Relaxed structures from a DFT study of interstitial H near the interface of amorphous Al2O3 on ZnO(11-20)

They can include metastable forms and reference structures, such as a clean host or a free molecule. Learned potentials proposed many of the starting structures, and made any amorphous part.

A periodic cell (Al50O139Zn64), relaxed in r2SCAN:
253
Lattice="11.2082 0 0 0 10.4233 0 0 0 24.4161" pbc="T T T"
Zn 7.594 2.719 0.252
O 3.967 7.181 0.523
O 9.679 1.756 0.58
Zn 3.851 5.173 0.624
Zn 9.592 10.22 0.608
O 7.605 10.056 0.674
O 3.797 2.104 0.849
Zn 1.87 2.62 0.786
O 1.885 4.634 0.805
O 7.588 4.599 0.756
O 9.503 7.294 0.845
Zn 2.033 7.942 0.814
Zn 3.77 0.098 0.943
Zn 9.34 5.258 0.9
Zn 7.671 7.943 0.872
O 2.025 9.836 0.851
O 6.724 2.099 2.23
Zn 10.348 2.543 2.251
O 4.738 4.67 2.308
Zn 6.651 5.211 2.278
Zn 4.844 7.825 2.271
Zn 1.048 0.004 2.384
Zn 6.742 0.154 2.356
O 1.043 1.991 2.398
Zn 4.889 2.702 2.41
O 10.417 4.54 2.369
O 1.143 7.194 2.45
O 6.694 7.209 2.39
Zn 10.499 7.834 2.439
O 4.888 9.815 2.366
O 10.402 9.791 2.373
Zn 1.041 5.24 2.503
O 9.48 1.981 3.929
Zn 7.619 2.644 3.874
O 3.922 7.23 3.926
Zn 9.485 0.005 3.979
O 3.907 1.983 3.962
Zn 2.032 2.588 3.988
O 2.035 4.568 4.032
O 7.591 4.614 3.95
Zn 9.462 5.187 3.984
Zn 3.88 5.251 3.967
O 9.496 7.169 4.002
Zn 7.63 7.821 3.995
Zn 2.057 7.859 4.042
O 2.038 9.826 4.017
O 7.62 9.804 3.951
Zn 3.916 10.422 3.988
O 6.707 1.974 5.522
Zn 10.431 2.583 5.54
O 1.092 1.967 5.606
Zn 4.841 2.603 5.58
O 4.817 4.585 5.573
O 10.429 4.561 5.586
Zn 1.08 5.197 5.631
Zn 6.685 5.213 5.563
O 1.102 7.176 5.632
O 6.698 7.189 5.617
Zn 4.837 7.818 5.576
Zn 10.438 7.801 5.601
O 4.835 9.793 5.614
O 10.426 9.78 5.602
Zn 1.086 10.415 5.623
Zn 6.705 10.42 5.579
Zn 7.65 2.571 7.134
O 9.514 1.934 7.171
O 3.911 1.954 7.191
Zn 2.044 2.579 7.212
O 7.634 4.549 7.162
O 2.032 4.555 7.227
Zn 3.89 5.194 7.195
Zn 9.501 5.168 7.211
O 9.503 7.148 7.21
O 3.911 7.175 7.206
Zn 2.039 7.792 7.245
Zn 7.641 7.789 7.23
O 2.029 9.767 7.232
O 7.63 9.765 7.202
Zn 3.898 10.399 7.236
Zn 9.501 10.382 7.236
O 1.133 1.936 8.843
O 6.73 1.918 8.759
Zn 10.467 2.528 8.78
Zn 4.866 2.564 8.798
O 4.823 4.548 8.809
O 10.447 4.505 8.813
Zn 6.682 5.179 8.751
Zn 4.838 7.799 8.827
Zn 10.461 7.758 8.804
Zn 1.087 10.382 8.844
Zn 6.696 10.365 8.822
Zn 1.1 5.141 8.854
O 1.12 7.126 8.868
O 6.701 7.155 8.861
O 10.428 9.733 8.867
O 4.816 9.772 8.877
Zn 7.706 2.567 10.316
O 7.622 4.539 10.333
O 9.551 1.844 10.394
O 3.977 1.927 10.418
Zn 2.111 2.53 10.447
Zn 3.907 5.173 10.427
O 9.512 7.055 10.376
Zn 2.085 7.764 10.448
O 1.978 9.723 10.449
O 7.647 9.669 10.421
O 2.046 4.523 10.459
Zn 9.509 5.065 10.45
O 3.963 7.159 10.474
Zn 7.653 7.693 10.482
Zn 9.517 10.287 10.531
Zn 3.85 10.367 10.512
O 6.77 1.865 11.947
Zn 10.617 2.378 11.972
O 10.489 4.347 12.027
Zn 6.801 5.167 12.039
Zn 10.427 7.541 12.017
Zn 6.712 10.279 12.005
O 1.272 1.761 12.081
Zn 4.867 2.516 12.088
O 4.894 4.557 12.057
Zn 1.117 5.067 12.147
Zn 4.867 7.775 12.145
O 4.85 9.771 12.146
O 1.159 7.108 12.15
O 10.311 9.518 12.237
Zn 1.042 10.215 12.179
O 6.78 7.182 12.295
O 8 4.13 13.103
O 9.21 6.506 13.216
O 2.521 9.349 13.182
O 9.325 1.532 13.314
Al 7.774 2.436 13.32
O 3.672 1.617 13.357
O 2.427 4.183 13.358
O 3.683 6.777 13.402
Al 2.165 7.685 13.538
Al 9.649 4.78 13.632
Al 3.991 5.024 13.572
O 7.708 9.528 13.582
Al 2.11 2.403 13.675
Al 7.903 7.642 13.723
Al 3.9 10.334 13.719
Al 9.556 9.978 13.943
O 0.499 2.868 14.272
O 0.14 5.542 14.293
O 11.169 0.215 14.504
O 6.784 1.874 14.652
O 4.973 4.142 14.735
O 9.576 8.316 14.83
O 5.214 9.942 14.832
Al 10.345 1.89 14.85
O 1.134 8.054 14.976
Al 7.016 0.137 15.121
O 9.486 3.635 15.076
Al 10.857 7.063 15.053
Al 1.284 4.357 15.187
O 7.308 7.197 15.313
O 2.566 0.22 15.517
O 8.809 0.298 15.504
Al 1.036 9.787 15.615
O 2.456 2.894 15.686
O 2.774 5.43 15.653
Al 6.176 3.04 15.866
Al 3.823 3.987 16.122
O 6.964 4.675 16.314
O 4.768 7.624 16.379
Al 6.196 6.334 16.508
Al 8.672 7.588 16.52
Al 5.029 9.395 16.539
O 10.421 1.855 16.65
O 10.187 6.615 16.62
Al 3.155 1.434 16.73
O 4.645 2.464 16.664
Al 10.127 3.591 16.734
O 0.432 4.48 16.755
O 6.581 10.247 16.819
Al 3.451 6.508 16.997
Al 9.637 0.226 17.125
O 4.722 5.192 17.198
O 0.107 9.769 17.184
O 7.142 2.401 17.345
O 8.901 8.938 17.64
O 3.991 10.29 17.639
O 1.811 6.913 17.666
O 7.32 6.997 17.777
Al 7.477 4.054 17.862
Al 0.249 5.972 17.904
O 9.205 4.263 18.084
Al 7.047 0.874 18.298
O 2.333 1.589 18.407
O 8.813 0.792 18.634
O 4.106 6.831 18.827
Al 0.149 9.041 18.828
O 2.909 4.279 18.925
Al 7.69 8.381 18.857
Al 3.058 0.089 19.108
Al 1.475 3.105 19.123
Al 4.578 5.019 19.069
O 10.798 7.353 19.074
O 6.349 4.323 19.195
O 0.405 4.746 19.233
Al 2.545 7.457 19.214
O 6.54 9.664 19.2
O 1.935 9.13 19.259
O 11.021 2.394 19.447
Al 10.053 3.96 19.697
O 6.34 1.633 20.026
Al 9.793 1.291 20.092
O 10.608 9.975 20.14
O 8.725 2.843 20.306
Al 7.032 3.237 20.495
O 2.028 6.564 20.548
O 8.217 7.805 20.46
Al 5.865 0.027 20.598
Al 9.877 7.028 20.579
O 4.053 10.329 20.636
Al 2.509 4.807 20.805
O 1.874 3.102 20.909
O 4.317 4.806 20.869
O 9.592 5.291 20.858
O 6.989 4.458 21.814
O 11.071 7.718 21.77
O 6.74 9.702 21.939
Al 10.957 9.901 21.943
O 1.463 0.17 22.031
O 10.158 1.135 21.966
Al 7.18 7.835 22.13
Al 1.73 1.971 22.205
Al 5.405 5.126 22.178
O 5.544 6.892 22.165
Al 1.645 7.122 22.188
Al 3.219 10.125 22.306
Al 8.751 4.974 22.442
O 2.006 5.299 22.507
O 3.007 8.283 22.498
O 3.395 1.592 22.704
O 8.545 6.824 22.77
O 8.881 3.352 23.113
Al 10.164 2.248 23.353
Al 4.635 7.94 23.422
O 0.727 2.7 23.503
O 10.216 9.256 23.465
O 4.737 4.189 23.557
O 10.377 5.367 23.583
Al 10.249 7.404 23.551
O 4.56 9.822 23.593
O 6.183 1.577 23.698
Al 4.618 2.412 23.694
Al 6.416 10.167 23.69
Al 0.91 5.164 23.831
O 0.913 7.051 23.932
O 6.438 8.258 23.864

A periodic cell (Al100HO278Zn128, charge +1), relaxed in HSE06:
507
Lattice="11.2082 10.4233 0 -11.2082 10.4233 0 0 0 24.4161" pbc="T T T"
Zn -3.63 13.123 0.229
Zn 7.565 13.131 0.261
O -7.241 7.174 0.476
O 3.949 7.163 0.503
O -1.574 1.756 0.564
Zn 3.827 5.158 0.635
O -3.645 10.049 0.593
O 7.57 10.009 0.643
Zn -1.651 10.209 0.579
Zn 9.562 10.212 0.578
O -1.539 12.167 0.552
Zn 3.864 15.589 0.584
O -3.643 4.59 0.745
Zn 1.856 13.05 0.745
O -3.621 15.018 0.708
O 1.881 15.064 0.708
Zn 1.865 2.619 0.79
O 1.863 4.628 0.8
O -1.736 7.296 0.808
Zn -3.58 7.935 0.805
Zn 2.008 7.923 0.807
Zn 7.654 7.906 0.844
O -9.198 9.829 0.818
O 2.017 9.817 0.821
O -7.421 12.51 0.84
O 3.786 12.523 0.81
O -1.71 17.706 0.813
Zn 2.019 18.357 0.758
Zn -1.895 5.26 0.879
Zn -7.45 10.5 0.912
Zn 3.752 10.516 0.929
Zn -1.866 15.671 0.889
Zn -0.876 2.534 2.247
Zn -6.378 7.816 2.248
O -4.49 12.511 2.202
O 6.707 12.499 2.219
Zn -0.861 12.95 2.233
O -0.818 4.537 2.347
O 4.736 4.656 2.302
Zn -4.57 5.207 2.271
O -4.524 7.21 2.344
Zn 4.838 7.811 2.267
O -6.338 9.805 2.336
O -0.824 9.785 2.337
O 4.867 9.802 2.345
O 10.383 9.783 2.338
Zn -4.483 10.561 2.3
Zn 6.724 10.554 2.338
O -0.79 14.952 2.347
O 4.724 15.081 2.274
Zn -4.555 15.608 2.252
O 1.024 1.979 2.384
O 1.115 7.188 2.437
O 6.686 7.191 2.367
Zn -0.741 7.828 2.412
Zn -10.172 10.411 2.357
Zn 1.035 10.417 2.351
O 1.045 12.408 2.358
Zn -6.329 13.109 2.397
Zn 4.871 13.111 2.385
Zn 1.047 15.654 2.438
O 1.136 17.611 2.404
Zn -0.72 18.248 2.416
Zn 1.015 5.234 2.497
O -1.742 1.968 3.921
O -3.635 4.603 3.939
O -7.297 7.215 3.899
O 3.907 7.218 3.916
O -3.604 9.804 3.908
O 7.609 9.788 3.93
O -7.314 12.399 3.947
O -1.731 12.394 3.909
O 3.899 12.398 3.943
Zn -3.595 13.048 3.859
Zn 7.604 13.053 3.867
O -3.617 15.023 3.93
Zn 3.87 15.659 3.948
Zn 2.015 2.578 3.981
O 2.018 4.561 4.018
Zn -1.763 5.179 3.978
Zn 3.869 5.236 3.962
O -1.728 7.163 3.982
Zn -3.596 7.817 3.965
Zn 2.04 7.848 4.028
Zn 7.623 7.8 3.98
O -9.188 9.812 3.992
O 2.022 9.818 3.989
Zn -7.31 10.411 3.96
Zn -1.734 10.415 3.957
Zn 3.901 10.41 3.977
Zn 9.476 10.412 3.96
Zn 2.02 13.003 3.962
O 2.019 14.987 3.987
Zn -1.742 15.595 3.972
O -1.714 17.581 3.983
Zn 2.043 18.263 4.01
Zn -0.792 2.572 5.539
O -4.508 12.392 5.512
O 6.698 12.384 5.519
Zn -0.788 12.992 5.531
O 1.079 1.956 5.599
O -0.795 4.554 5.579
O 4.811 4.579 5.567
Zn -4.536 5.206 5.558
Zn 1.069 5.186 5.626
O -4.518 7.185 5.591
O 1.093 7.169 5.622
O 6.695 7.174 5.606
Zn -6.384 7.805 5.556
Zn -0.784 7.792 5.588
Zn 4.832 7.801 5.568
O -6.385 9.782 5.576
O -0.794 9.774 5.583
O 4.829 9.779 5.595
O 10.413 9.766 5.587
Zn -10.134 10.401 5.605
Zn -4.513 10.409 5.552
Zn 1.076 10.404 5.603
Zn 6.701 10.403 5.566
O 1.086 12.382 5.582
Zn -6.376 13.017 5.565
Zn 4.831 13.014 5.568
O -0.783 14.974 5.578
O 4.8 14.999 5.563
Zn -4.522 15.614 5.553
Zn 1.082 15.605 5.608
O 1.096 17.588 5.609
Zn -0.779 18.206 5.595
Zn -3.571 12.98 7.138
Zn 7.642 12.987 7.132
O -1.7 1.926 7.178
Zn 2.03 2.57 7.209
O -3.59 4.543 7.158
O 2.023 4.551 7.223
Zn -1.72 5.165 7.21
Zn 3.886 5.182 7.194
O -1.712 7.147 7.203
O -7.311 7.161 7.185
O 3.91 7.168 7.208
Zn -3.58 7.788 7.213
Zn 2.034 7.782 7.234
Zn 7.637 7.768 7.222
O 7.631 9.747 7.188
O -9.2 9.759 7.221
O -3.59 9.765 7.178
O 2.026 9.76 7.211
Zn -7.327 10.393 7.19
Zn -1.717 10.37 7.228
Zn 3.896 10.387 7.218
Zn 9.501 10.37 7.228
O -7.309 12.376 7.177
O -1.703 12.351 7.164
O 3.906 12.368 7.187
Zn 2.034 12.99 7.191
O -3.581 14.965 7.164
O 2.02 14.969 7.221
Zn -1.707 15.571 7.209
Zn 3.883 15.604 7.2
O -1.707 17.556 7.215
Zn 2.026 18.203 7.23
O 1.125 1.934 8.848
Zn -0.748 2.534 8.784
O -0.774 4.512 8.819
O 4.824 4.553 8.815
Zn 1.092 5.142 8.85
Zn -4.535 5.178 8.754
O -4.514 7.152 8.846
Zn -6.38 7.787 8.808
Zn -0.756 7.76 8.801
Zn 4.851 7.778 8.824
O -6.405 9.762 8.81
Zn -10.134 10.375 8.841
Zn -4.521 10.36 8.817
Zn 1.083 10.367 8.827
Zn 6.71 10.354 8.807
O -4.488 12.347 8.773
O 1.12 12.35 8.823
O 6.727 12.33 8.764
Zn -0.762 12.932 8.781
Zn -6.35 12.988 8.781
Zn 4.865 12.982 8.791
O -0.771 14.916 8.824
O 4.809 14.963 8.83
Zn -4.513 15.581 8.771
Zn -0.762 18.162 8.817
O 1.122 7.13 8.87
O 6.719 7.143 8.877
O -0.783 9.737 8.863
O 10.414 9.717 8.871
O 4.833 9.757 8.852
Zn 1.094 15.558 8.854
O 1.105 17.543 8.861
O -3.591 4.518 10.329
Zn 7.71 12.977 10.318
O -1.653 1.844 10.407
Zn 3.915 5.161 10.441
O -7.281 7.128 10.435
O -1.7 7.084 10.381
Zn 2.104 7.754 10.443
O -3.585 9.694 10.408
O 2.027 9.719 10.417
O 7.649 9.675 10.43
Zn -7.367 10.375 10.425
O -1.678 12.259 10.4
O -7.236 12.367 10.408
O 3.964 12.355 10.421
Zn -3.538 12.948 10.368
Zn 2.095 12.967 10.406
O -3.593 14.942 10.37
O -1.689 17.462 10.428
Zn 2.07 18.185 10.443
Zn 2.104 2.535 10.457
O 2.046 4.536 10.458
Zn -1.715 5.098 10.457
O 3.994 7.157 10.496
Zn -3.571 7.726 10.474
Zn 7.67 7.701 10.49
O -9.247 9.721 10.453
Zn 9.526 10.292 10.536
Zn 3.883 10.37 10.47
O 2.019 14.95 10.486
Zn -1.703 15.462 10.462
Zn 3.89 15.577 10.462
Zn -1.711 10.259 10.552
Zn -0.594 2.394 11.984
O -0.721 4.36 12.029
Zn -4.462 5.101 12.014
Zn -0.782 7.599 12.028
O -6.363 9.723 11.982
Zn 6.735 10.312 12.005
O 1.23 12.217 12.048
O -4.43 12.282 12.043
O 6.755 12.314 11.968
Zn -0.661 12.796 11.976
Zn -0.767 18.008 12.029
O 1.267 1.764 12.093
O 4.901 4.569 12.097
Zn 1.119 5.082 12.144
Zn -6.391 7.739 12.106
Zn 4.925 7.763 12.147
O 4.869 9.775 12.136
Zn -4.474 10.225 12.124
Zn 1.087 10.226 12.109
Zn -6.332 12.928 12.081
Zn 4.842 12.96 12.087
O -0.724 14.779 12.068
O 4.835 14.968 12.145
Zn -4.401 15.587 12.072
O -4.514 7.077 12.229
O 1.189 7.136 12.173
O -0.769 9.566 12.219
Zn -10.12 10.223 12.208
Zn 1.115 15.519 12.19
O 1.154 17.561 12.171
O -0.913 19.968 12.272
O 6.861 7.195 12.354
O -3.225 4.155 13.128
O -1.99 6.518 13.159
O -8.637 9.38 13.242
O 2.521 9.408 13.224
O -3.19 14.596 13.16
O 2.436 4.161 13.328
O -3.217 9.257 13.257
O -7.522 12.019 13.338
O 9.298 12.004 13.338
Al 7.743 12.894 13.347
O 3.723 6.816 13.433
O -1.901 11.978 13.378
O 3.636 12.062 13.37
Al -3.439 12.895 13.41
O 2.404 14.606 13.414
O -1.871 16.997 13.434
O 3.646 17.213 13.407
Al 2.203 7.73 13.529
Al -1.567 4.826 13.609
Al 3.969 5.039 13.588
Al -3.377 7.53 13.591
O 7.688 9.593 13.613
Al -7.149 10.31 13.583
Al 3.941 10.36 13.65
Al 2.066 12.844 13.565
Al 2.149 18.148 13.571
Al 2.135 2.372 13.69
Al -1.523 15.2 13.679
Al 3.937 15.476 13.684
Al 7.929 7.709 13.804
Al -1.675 9.874 13.969
Al 9.539 10.046 13.965
O 0.515 2.876 14.264
O 0.164 5.564 14.283
O 0.177 15.929 14.342
O 0.554 13.244 14.358
O -0.069 0.274 14.511
O -5.715 10.037 14.485
O -0.116 10.621 14.591
O 6.716 12.34 14.664
Al -0.867 1.948 14.846
O 5.186 10.015 14.843
Al -0.846 12.308 14.847
O -4.413 12.44 14.785
O -6.243 14.67 14.813
O -1.43 8.293 14.94
O 4.902 14.599 14.872
O 1.03 18.518 14.935
O -1.709 18.843 14.917
Al -0.459 17.482 14.966
O -1.693 3.717 15.072
Al 1.274 4.328 15.127
Al -0.202 7.056 15.133
O 1.302 8.038 15.081
Al 7.009 10.608 15.13
O -1.706 14.065 15.096
O -3.75 7.104 15.258
Al 1.292 14.775 15.261
O 7.257 7.316 15.379
Al -4.401 10.706 15.362
O 2.744 5.449 15.5
O -2.614 10.525 15.505
O 8.782 10.812 15.527
Al -10.209 9.833 15.624
O -8.714 10.7 15.638
O 2.493 2.928 15.666
Al 1.021 9.815 15.664
O 2.515 10.705 15.658
O 2.806 15.963 15.657
O 2.434 13.433 15.903
Al 6.077 13.482 15.892
Al -5.054 13.629 15.913
Al 3.787 4.039 16.159
O -6.224 7.645 16.321
Al 3.766 14.548 16.298
O -4.358 4.66 16.379
Al -2.43 7.575 16.448
O -4.347 15.265 16.417
Al -4.92 6.381 16.467
O 4.682 7.741 16.471
Al 4.99 9.514 16.54
O -0.779 1.95 16.64
Al 6.156 6.491 16.579
O -0.967 12.216 16.635
O -1.06 17.051 16.585
Al -2.518 18.1 16.555
Al -1.045 3.68 16.716
O -0.913 6.59 16.679
Al 3.326 6.602 16.658
O 0.51 4.503 16.751
O 6.602 10.21 16.819
Al -8.023 11.865 16.794
Al 3.098 11.956 16.807
O -6.554 13.029 16.786
Al -1.138 13.971 16.763
O 0.376 14.857 16.822
O 4.606 13.029 16.88
O -4.832 10.4 17.042
Al 3.479 17.159 16.968
Al -1.667 10.553 17.093
Al 9.646 10.795 17.102
O 0.07 9.755 17.216
O 0.015 20.261 17.152
O 4.538 5.396 17.291
O 7.115 12.783 17.306
O -3.973 13.009 17.329
O 4.603 15.788 17.463
O -2.342 8.891 17.634
Al -6.159 9.086 17.597
O -3.793 6.913 17.749
O 1.981 6.86 17.738
O 4.056 10.396 17.707
O 1.754 17.263 17.657
O 7.303 7.077 17.829
O 9.007 8.94 17.788
O -7.266 10.456 17.811
Al -3.729 3.989 17.852
Al 0.308 5.964 17.941
Al -3.72 14.647 17.913
Al 0.2 16.362 17.904
O -2.017 4.247 18.074
O -1.984 14.776 18.114
Al 7.033 11.286 18.289
Al -4.161 11.542 18.251
O -7.31 7.883 18.413
O -8.965 12.108 18.411
O 2.256 11.942 18.466
O -2.482 11.131 18.646
O 8.794 11.271 18.609
Al -3.513 8.279 18.835
Al 0.18 9.043 18.841
O 2.858 14.539 18.842
Al -0.185 19.475 18.761
Al 7.711 8.416 18.919
O 2.871 4.314 18.995
Al 4.58 14.914 19.033
Al 1.418 3.124 19.147
Al 4.544 4.929 19.11
O -0.334 7.349 19.086
O -5.024 9.179 19.147
Al 3.066 10.503 19.134
Al 1.411 13.437 19.121
O -0.478 17.719 19.079
Al 2.338 18.118 19.094
O 0.371 4.729 19.23
O 1.983 9.089 19.243
O 6.548 9.68 19.215
Al -8.377 10.583 19.151
O 6.341 14.571 19.192
O -4.915 14.713 19.214
Al 2.619 7.438 19.279
O -9.6 9.28 19.251
O 0.451 15.169 19.338
O 4.36 6.919 19.359
O -0.268 12.812 19.379
O -0.225 2.389 19.477
Al -1.188 3.946 19.692
Al -1.169 14.378 19.717
O -4.894 11.92 19.913
O -0.592 9.972 20.125
Al -1.455 11.68 20.065
Al 9.75 11.717 20.113
O 6.323 12.035 20.065
O 10.397 9.947 20.184
O -2.539 13.228 20.247
O -2.494 2.831 20.323
H 4.688 7.064 20.267
O -2.956 7.807 20.44
O 2.194 17.089 20.435
O 8.181 7.772 20.492
Al -5.488 10.296 20.457
Al -4.221 13.589 20.494
Al 7.042 13.6 20.547
O 2.029 6.526 20.56
Al -1.311 7.013 20.565
O -7.288 10.338 20.628
O 4.054 10.288 20.648
Al 5.858 10.437 20.618
Al 2.365 15.263 20.636
Al -1.374 17.407 20.6
O -1.643 5.285 20.835
O 4.243 15.201 20.753
O 1.82 3.095 20.932
O 4.307 4.709 20.913
Al 2.498 4.765 20.854
O 1.84 13.487 20.877
O -1.669 15.674 20.861
O -0.151 18.087 21.736
O -4.271 4.457 21.78
O -0.138 7.694 21.76
O -4.547 9.671 21.819
O -4.248 14.813 21.806
O 6.73 9.67 21.939
Al -0.263 9.898 21.93
O -1.067 11.549 21.926
Al -0.312 20.342 21.936
O -1.059 1.166 21.983
O -9.808 10.595 22.023
O 1.453 10.568 22.008
O -5.715 6.869 22.107
O 5.503 6.866 22.083
Al -4.068 7.812 22.074
Al 7.168 7.809 22.133
Al 5.33 15.534 22.085
Al 1.634 17.556 22.088
Al 1.66 1.964 22.223
Al 5.4 5.074 22.204
Al 1.621 7.097 22.201
Al 1.722 12.371 22.178
Al -8.048 10.127 22.31
Al 3.202 10.103 22.31
O 1.866 15.737 22.331
Al -2.489 4.982 22.424
O 1.995 5.287 22.524
O -8.239 8.292 22.491
O 2.999 8.255 22.468
Al -2.472 15.366 22.46
O -2.698 6.812 22.737
O -7.885 12.011 22.722
O 3.381 11.981 22.675
O -2.685 17.208 22.759
O -2.376 3.36 23.088
O -2.338 13.734 23.071
Al -1.049 12.648 23.331
Al -1.082 2.28 23.358
Al -6.601 7.938 23.371
Al 4.61 7.918 23.412
O -1.011 9.246 23.429
O -1.032 19.652 23.427
O 0.685 2.74 23.514
Al -0.981 7.393 23.529
O 0.716 13.079 23.469
O 4.673 14.593 23.465
Al -0.96 17.805 23.526
O -0.858 5.361 23.557
O -6.671 9.82 23.552
O 4.545 9.791 23.579
Al -4.824 10.164 23.594
O -5.054 11.995 23.626
O -6.485 14.59 23.576
O -0.852 15.767 23.563
Al 6.389 10.141 23.676
O 6.158 11.978 23.669
Al -6.623 12.811 23.683
Al 4.598 12.818 23.657
Al 0.877 5.131 23.827
O 6.407 8.196 23.827
O -4.789 8.258 23.771
Al 0.896 15.608 23.751
O 0.887 7.031 23.922
O 0.909 17.465 23.873
